Formula, Space group, System, Theory, Calculated band gap [eV], experimental value
Pt5Zn4Ga(1 0 1) surface, P4/mmm, film thickness 8.4 Å, r2SCAN+SOC, 0.00, -
Hf5VRu4(1 1 0) surface, P4/mmm, film thickness 9.1 Å, HISS, 0.00, -
MoAl, P4/nmm, -, HSE, 0.00, -
AgPSe(1 0 0) surface, Pnma, film thickness 18.4 Å, MS-PBEl, 0.00, -
BaAg2GaGe, -, "slab model of the (100) surface, ~9 Å thick, indexed on the ordered crystal's axes, outermost Ag replaced by Zn", HSE, 0.00, -
Ti6GeSi2(10-10) surface, P-62m, film thickness 17.8 Å, rVV10, 0.00, -
LuSF, R-3m, -, HSE, 3.41, -
Ca2WSeO8, P2/c, -, HSE, 5.63, -
Rh2O3(II), -, "(1 0 0) facet, film thickness 10.8 Å", r²SCAN, 0.73, "bulk Rh2O3 (I, R-3c): band gap 1.4 eV"
Pb4S3, C2/m, -, HISS, 0.00, -
RuCu(11-20) surface, P-6m2, film thickness 7.8 Å, r²SCAN, 0.00, -
AgZn2BO4, I-42m, -, HSE03, 1.85, -
Ti5NbAl6(0 0 1) surface, Immm, film thickness 5.9 Å, r²SCAN, 0.00, -
CsRb3Gd4Se8, R-3m, -, HSE, 2.45, -
LiLaAg2P2, -, "(10-10) film, about 15 Å thick (on the ordered crystal's own axes)", HSE, 0.48, -
CaMg5Sn6, -, "slab model of the (010) surface, t_film ≈ 14 Å, surface ∥ parent {110}_tet, Li replacing the outermost Mg", GGA-PBEsol, 0.00, -
CdTaNbO6, Cm, -, r2SCAN50, 8.31, -
FeCoNi6, Fm-3m, -, GGA-PBEsol, 0.00, -
Sc2SiSe, R-3m, -, HSE, 0.00, -
Cu2Ni3Sn2, Cm, -, r²SCAN, 0.00, -
BaIr2BAs(1 0 0) surface, I4mm, film thickness 9.9 Å, HSE, 0.00, -
SrMgAgAl2, Imm2, "(010) surface, 6.8 Å film", HSE12s, 0.00, -
ZrTa2NbN4(11-20) surface, P-6m2, film thickness 4.5 Å, r²SCAN, 0.00, -
Zn2SnSiN4, Pmn2_1, -, TASK, 2.23, -